Calculated properties

## orthorhombic Al2As2GaSb (#44)
DFT-r2SCAN results
bulk modulus: 68 GPa

## monoclinic HgIn2Te2 (#11)
DFT-PBEsol results
bulk modulus: 36 GPa

## monoclinic BiGeRb2SbSn (#8)
DFT-r2SCAN results
bulk modulus: 24 GPa

## cubic AgMg4Sc3 (#229)
DFT-PBEsol results
bulk modulus: 53 GPa

## trigonal AlGa3P2Sb2 (#156)
PET-OMat-S (machine-learned potential) results
bulk modulus: 56 GPa

## trigonal BBa2BrO3 (#164)
MACE-MPA-0 (machine-learned potential) results
bulk modulus: 41 GPa

## Ti6Ru2Zn3Cd (I4mm)
DFT-PBEsol results
bulk modulus: 148 GPa

## trigonal As2Bi4S3 (#164)
PET-MAD-S 1.6+D3(BJ) (machine-learned potential) results
bulk modulus: 45 GPa

## triclinic Au2InSScSe3 (#1)
DFT-PBEsol results
bulk modulus: 37 GPa

## orthorhombic BiO7Y3 (#63)
DFT-PBEsol results
bulk modulus: 155 GPa

## monoclinic BiCa3Pb6Sb2 (#12)
DFT-r2SCAN results
bulk modulus: 43 GPa

## LaScO2 (R-3m)
SevenNet-l3i5 (machine-learned potential) results
bulk modulus: 111 GPa

## trigonal Hf2Li3Se6Zr (#162)
DFT-PBEsol results
bulk modulus: 58 GPa

## trigonal N3WZr2 (#164)
DFT-PBEsol results
bulk modulus: 305 GPa

## Au5Al3 (P4/mmm)
PET-OMat-S (machine-learned potential) results
bulk modulus: 127 GPa

## orthorhombic C2La5SiSnY (#71)
DFT-PBEsol results
bulk modulus: 70 GPa